DFT results

| Crystal | Case | Functional | Remark | ¹⁷O quadrupole coupling constant (C_Q) [MHz] |
|---|---|---|---|---|
| a-InGaZnO (In:Ga:Zn = 1:1:2) | O atom (bonded to 1 In, 2 Ga and 1 Zn at 1.90 to 2.41 Å), no defects, quench #8 | HSE06 on r²SCAN geometries | such values missed their lab check; a learned potential made the glass | 2.29 |